Task: estimate the ωB97M-V//r2SCAN+rVV10 with a CCSD(T) cluster correction result for the etch step (*N)SiF3 + HF(g) + H2O(g) → *NH + H2O(g) + SiF4(g) (HF breaking the last Si-N back bond, with H2O as the proton's relay; once the site has reacted with 2 HF; the site also has a dative bond) on beta-Si3N4 (0001) surface bearing 6.0 NH2 and 6.0 NH per nm² (lateral cell area of 1.50 nm²) (remark: not checked against measurements; the reference surface relaxed to a lower form).
Answer: energy of the separated products relative to the separated reactants -0.63 eV, E(adsorbed products) − E(separated reactants) -1.88 eV and total desorption energy of both gaseous products 1.25 eV

Task: estimate the r2SCAN+rVV10//rev-vdW-DF2 result for the reaction Ru(dmbd)(CO)3* + O* → Ru(CH3C(CH)C(CH2)CH3)(CO)3* + OH* on Ru(10-15) (dmbd: 2,3-dimethylbutadiene) (remark: this method puts whole depositions too far uphill).
Answer: reaction energy with each species adsorbed separately -0.28 eV

Q: What does rev-vdW-DF2 give for splitting of chemisorbed CH2OH into adsorbed CHOH and a hydrogen adatom on Al-terminated Ni2Al3(10-11) (remark: not checked against measurements)?
A: The reaction energy with each species adsorbed separately is 0.43 eV.

Task: estimate the optB88-vdW//rev-vdW-DF2 result for the reaction H2* → 2 H* on Si-terminated C54-TiSi2(111) precovered with 17.6 H per nm² (simulation cell of 1.36 nm² in the surface plane) (remark: not checked against measurements; the surface itself rearranges; the layer has a lower arrangement that the search missed; the search may have missed a lower arrangement of the layer; may include a further rebuilding of the surface).
Answer: reaction energy with each species adsorbed separately -0.34 eV

Task: estimate the r2SCAN on r2SCAN+rVV10 geometries result for the reaction Si-Si + HBr → Si-Br + H-Si of one molecule with one Si-Si bond in a-Si:H with C_H = 10 at.% (simulation cell: H12Si108) (at one 2.43 Å bond picked for a low product, with the attacked Si bonded to 4 Si, and the leaving Si to 4 Si at angles of 62°, 91° and 119° to the bond) (remark: the same calculation in r2SCAN+rVV10 missed its lab check on reaction energies; a learned potential made the glass; some cells of the glass have a lower form; the molecule falls apart with no barrier).
Answer: product-state energy with the free molecule plus empty glass as the zero of energy (negative = more stable) -1.28 eV

Q: What does r2SCAN+rVV10 give for the reaction Si-O + CH3OH → Si-OCH3 + H-O of one molecule with one Si-O bond in amorphous SiO2 with one OH group to six Si (modelled as Si36O75H6) (at one 1.61 Å bond picked as typical, with the attacked Si bonded to 4 O, and the leaving O to 2 Si at an angle of 156° to the bond) (remark: this method missed its lab check on reaction energies; the glass is a bond-switching model)?
A: The product-state energy with the free molecule plus empty glass as the zero of energy (negative = more stable) is 0.61 eV.

Task: estimate the r2SCAN+rVV10//rev-vdW-DF2 result for the reaction HfHCp(NH)* → HfH(NH)* + (Cp)* on Hf/N-terminated HfN(100) (remark: this method puts whole depositions too far uphill).
Answer: reaction energy with each species adsorbed separately 0.94 eV

Task: estimate the RPBE//rev-vdW-DF2 result for *CHOH → *HCO + *H on the Al/Ru-terminated RuAl(110) facet (remark: not checked against measurements).
Answer: reaction energy with each species adsorbed separately -0.80 eV

Task: estimate the r2SCAN+rVV10 result for the etch step *OH + *OH → *O + H2O(g) (H2O forming from OH and a neighbouring OH; once the site has reacted with 2 HBr) on IrO2(110) at zero adsorbate coverage (lateral cell area of 1.20 nm²) (remark: not checked against measurements; its electronic state is in doubt; other bonds change too; the initial surface may have a lower form).
Answer: ΔE of reaction to fully separated products, at the best site located 2.67 eV

Task: estimate the rev-vdW-DF2 on r2SCAN+rVV10 geometries result for the reaction Si-O + HBr → Si-Br + H-O of one molecule with one Si-O bond in Hf2Si2O5N2 in the amorphous state (lowest value found among bonds of this type) (remark: the same calculation in r2SCAN+rVV10 missed its lab check on reaction energies; a learned potential made the glass; the search is unsure in glasses with a metal; the attacked bond doesn't fully break).
Answer: product-state energy with the free molecule plus empty glass as the zero of energy (negative = more stable) 0.10 eV

Q: What does rev-vdW-DF2//r2SCAN+rVV10 give for the ligand transfer F* + Hacac → acac* + HF, which hands acac to a top Al atom (originally bonded to 5 F) on AlF3 (amorphous) (lateral cell area of 1.39 nm²) (remark: not checked against measurements; one site of one small amorphous model; the product has a lower form)?
A: The energy of the separated products relative to the separated reactants is 0.63 eV and the desorption energy of the gaseous reaction product is 1.61 eV.

Task: estimate the RPBE//rev-vdW-DF2 result for the elementary step CH3OH* → CH3O* + H* on CO-covered Rh(211) with 9.4 preadsorbed CO per nm² (simulation cell of 1.07 nm² in the surface plane) (remark: not checked against measurements).
Answer: reaction energy with each species adsorbed separately 0.48 eV

Task: estimate the rev-vdW-DF2 result for AlClI3* → AlClI2* + I* on η2-CuAl(001) (Al/Cu-terminated, axis convention b < c < a) (remark: this method puts whole depositions too far uphill).
Answer: reaction energy with each species adsorbed separately -0.19 eV

Q: What does RPBE//rev-vdW-DF2 give for the reaction MoO(acac)2* → MoO(acac)* + acac* on Mo(111) (acac: acetylacetonate) (remark: this method puts whole depositions too far uphill)?
A: The reaction energy with each species adsorbed separately is -0.54 eV.

Q: What does r2SCAN+rVV10//rev-vdW-DF2 give for the reaction CoO(EtCp)* → CoO* + (EtCp)* on Co(0001) (remark: this method puts whole depositions too far uphill)?
A: The reaction energy with each species adsorbed separately is 0.33 eV.

Task: estimate the optB88-vdW//rev-vdW-DF2 result for the reaction SiH3CH3* → CH3* + SiH3* on the Co/Si termination of CoSi(100) precovered by Cl at 8.5 per nm² (simulation cell of 1.17 nm² in the surface plane) (remark: not checked against measurements; the surface itself rearranges).
Answer: reaction energy with each species adsorbed separately 1.55 eV